Simulation summary

crystal, case, method, remark, calculated min. direct gap [eV]
diantimony tritelluride, atomically thin sheet, DFT (PBEsol), "doubtful: the k-points may have missed a band edge, or a crossing of bands", 0.933